Simulation summary

BaIr (P6$_{3}$/mmc) by PBEsol => spin polarisation of the current, negative for the minority spin 0.0 %, difference between the highest and the lowest plasma frequency 6.29 eV
Ba$_{3}$ReN$_{3}$ (P6$_{3}$/m) by r2SCAN+rVV10 => spin polarisation of the current, negative for the minority spin 0.0 %, root-mean-square Fermi velocity 1.79 10⁵ m/s, lowest plasma frequency of any direction 1.27 eV, resistivity times mean free path 51.1 10⁻¹⁶ Ω m², resistivity times mean free path, along the best axis 36.6 10⁻¹⁶ Ω m², resistivity times mean free path, along the worst axis 63.5 10⁻¹⁶ Ω m²
ThAl$_{3}$ (P6$_{3}$/mmc) by r2SCAN+rVV10 => spin polarisation of the current, negative for the minority spin 0.0 %, root-mean-square Fermi velocity 5.61 10⁵ m/s, lowest plasma frequency of any direction 4.28 eV, resistivity times mean free path 14.0 10⁻¹⁶ Ω m², resistivity times mean free path, along the best axis 11.7 10⁻¹⁶ Ω m², resistivity times mean free path, along the worst axis 15.6 10⁻¹⁶ Ω m²
La$_{2}$Ru$_{2}$I (P6$_{3}$/mmc) by r2SCAN+rVV10 => spin polarisation of the current, negative for the minority spin -22 %, root-mean-square Fermi velocity 3.56 10⁵ m/s, lowest plasma frequency of any direction 0.54 eV, resistivity times mean free path 57.3 10⁻¹⁶ Ω m², resistivity times mean free path, along the best axis 39.9 10⁻¹⁶ Ω m², resistivity times mean free path, along the worst axis 431.7 10⁻¹⁶ Ω m²
Pb2Ta3S6 (R3m) by r²SCAN => spin polarisation of the current, negative for the minority spin 0.0 %, lowest plasma frequency of any direction 0.67 eV, highest plasma frequency of any direction 5.04 eV, resistivity times mean free path 19.2 10⁻¹⁶ Ω m², resistivity times mean free path, along the best axis 13.0 10⁻¹⁶ Ω m², resistivity times mean free path, along the worst axis 423.9 10⁻¹⁶ Ω m²
Sr$_{2}$NbO$_{4}$ (I4/mmm) by r2SCAN+rVV10 => spin polarisation of the current, negative for the minority spin 0.0 %, root-mean-square Fermi velocity 4.79 10⁵ m/s, lowest plasma frequency of any direction 0.28 eV, resistivity times mean free path 28.4 10⁻¹⁶ Ω m², resistivity times mean free path, along the best axis 19.0 10⁻¹⁶ Ω m², highest plasma frequency of any direction 3.65 eV
Pd$_{3}$Bi$_{2}$Se$_{2}$ (C2/m) by r²SCAN => spin polarisation of the current, negative for the minority spin 0.0 %, lowest plasma frequency of any direction 2.94 eV, highest plasma frequency of any direction 3.88 eV, resistivity times mean free path 26.4 10⁻¹⁶ Ω m², resistivity times mean free path, along the best axis 21.6 10⁻¹⁶ Ω m², resistivity times mean free path, along the worst axis 34.3 10⁻¹⁶ Ω m²
TiNb$_{2}$Re (Fm-3m) by r²SCAN => spin polarisation of the current, negative for the minority spin 0.0 %, lowest plasma frequency of any direction 7.32 eV, highest plasma frequency of any direction 7.32 eV, resistivity times mean free path 5.4 10⁻¹⁶ Ω m², resistivity times mean free path, along the best axis 5.4 10⁻¹⁶ Ω m², resistivity times mean free path, along the worst axis 5.4 10⁻¹⁶ Ω m²
NiIr$_{5}$ (P-6m2) by r2SCAN+rVV10 => spin polarisation of the current, negative for the minority spin 0.0 %, root-mean-square Fermi velocity 5.60 10⁵ m/s, lowest plasma frequency of any direction 4.99 eV, resistivity times mean free path 5.6 10⁻¹⁶ Ω m², resistivity times mean free path, along the best axis 4.6 10⁻¹⁶ Ω m², resistivity times mean free path, along the worst axis 10.6 10⁻¹⁶ Ω m²
LiAg$_{2}$Ga (Fm-3m) by r²SCAN => spin polarisation of the current, negative for the minority spin 0.0 %, lowest plasma frequency of any direction 8.56 eV, highest plasma frequency of any direction 8.56 eV, resistivity times mean free path 8.8 10⁻¹⁶ Ω m², resistivity times mean free path, along the best axis 8.8 10⁻¹⁶ Ω m², resistivity times mean free path, along the worst axis 8.8 10⁻¹⁶ Ω m²
Ti$_{3}$PtN (I4/mcm) by PBE => spin polarisation of the current, negative for the minority spin 0.0 %, ratio of the highest to the middle plasma frequency 1.8
AuSe$_{6}$Cl$_{2}$ (P-1) by r²SCAN => spin polarisation of the current, negative for the minority spin 0.0 %, lowest plasma frequency of any direction 0.55 eV, highest plasma frequency in r2SCAN 3.63 eV, resistivity times mean free path 49.2 10⁻¹⁶ Ω m², resistivity times mean free path, along the best axis 18.3 10⁻¹⁶ Ω m², resistivity times mean free path, along the worst axis 537.4 10⁻¹⁶ Ω m²
NbCrSi (P-62m) by PBE => spin polarisation of the current, negative for the minority spin 0.0 %
NaPdH$_{4}$ (Cmmm) by r2SCAN+rVV10 => spin polarisation of the current, negative for the minority spin 0.0 %, Fermi velocity 6.88 10⁵ m/s, lowest plasma frequency of any direction 2.57 eV, resistivity times mean free path 39.6 10⁻¹⁶ Ω m², resistivity times mean free path, along the best axis 28.7 10⁻¹⁶ Ω m², resistivity times mean free path, along the worst axis 49.2 10⁻¹⁶ Ω m²
LiLu3O4 (Pm-3m) by r²SCAN => spin polarisation of the current, negative for the minority spin 0.0 %, lowest plasma frequency of any direction 6.07 eV, highest plasma frequency of any direction 6.07 eV, resistivity times mean free path 13.1 10⁻¹⁶ Ω m², resistivity times mean free path, along the best axis 13.1 10⁻¹⁶ Ω m², resistivity times mean free path, along the worst axis 13.1 10⁻¹⁶ Ω m²
PtBe$_{12}$ (I4/mmm) by r2SCAN+rVV10 => spin polarisation of the current, negative for the minority spin 0.0 %, root-mean-square Fermi velocity 6.75 10⁵ m/s, lowest plasma frequency of any direction 3.67 eV, resistivity times mean free path 19.7 10⁻¹⁶ Ω m², resistivity times mean free path, along the best axis 13.4 10⁻¹⁶ Ω m², resistivity times mean free path, along the worst axis 25.8 10⁻¹⁶ Ω m²
Cs3CdIn8 (I-4m2) by r2SCAN+rVV10 => spin polarisation of the current, negative for the minority spin 0.0 %, root-mean-square Fermi velocity 5.00 10⁵ m/s, lowest plasma frequency of any direction 0.83 eV, resistivity times mean free path 62.0 10⁻¹⁶ Ω m², resistivity times mean free path, along the best axis 44.6 10⁻¹⁶ Ω m², resistivity times mean free path, along the worst axis 279.6 10⁻¹⁶ Ω m²
Pt$_{5}$Al$_{2}$B (I-42m) by r²SCAN => spin polarisation of the current, negative for the minority spin 0.0 %, lowest plasma frequency of any direction 3.69 eV, highest plasma frequency of any direction 3.70 eV, resistivity times mean free path 16.4 10⁻¹⁶ Ω m², resistivity times mean free path, along the best axis 16.0 10⁻¹⁶ Ω m², resistivity times mean free path, along the worst axis 17.2 10⁻¹⁶ Ω m²
ZrCu$_{2}$P$_{2}$ (P-3m1) by r²SCAN => spin polarisation of the current, negative for the minority spin 0.0 %, lowest plasma frequency of any direction 2.50 eV, highest plasma frequency of any direction 3.21 eV, resistivity times mean free path 42.5 10⁻¹⁶ Ω m², resistivity times mean free path, along the best axis 31.8 10⁻¹⁶ Ω m², resistivity times mean free path, along the worst axis 51.1 10⁻¹⁶ Ω m²
Lu5Ni2Sb (I4/mcm) by r2SCAN+rVV10 => spin polarisation of the current, negative for the minority spin 0.0 %, root-mean-square Fermi velocity 2.25 10⁵ m/s, lowest plasma frequency of any direction 1.99 eV, resistivity times mean free path 26.7 10⁻¹⁶ Ω m², resistivity times mean free path, along the best axis 23.2 10⁻¹⁶ Ω m², resistivity times mean free path, along the worst axis 28.9 10⁻¹⁶ Ω m²
TcAs (Pnma) by r²SCAN => spin polarisation of the current, negative for the minority spin 0.0 %, lowest plasma frequency of any direction 2.63 eV, highest plasma frequency of any direction 3.78 eV, resistivity times mean free path 13.6 10⁻¹⁶ Ω m², resistivity times mean free path, along the best axis 9.5 10⁻¹⁶ Ω m², resistivity times mean free path, along the worst axis 20.4 10⁻¹⁶ Ω m²
Y$_{2}$SnTe (R-3m) by r²SCAN => spin polarisation of the current, negative for the minority spin 0.0 %
CaIr$_{3}$B$_{4}$ (P6$_{3}$/m) by r2SCAN+rVV10 => spin polarisation of the current, negative for the minority spin 0.0 %, root-mean-square Fermi velocity 3.21 10⁵ m/s, lowest plasma frequency of any direction 1.24 eV, resistivity times mean free path 25.9 10⁻¹⁶ Ω m², resistivity times mean free path, along the best axis 10.6 10⁻¹⁶ Ω m², resistivity times mean free path, along the worst axis 92.5 10⁻¹⁶ Ω m²
TiCoIrBe (F-43m) by r²SCAN => spin polarisation of the current, negative for the minority spin 0.0 %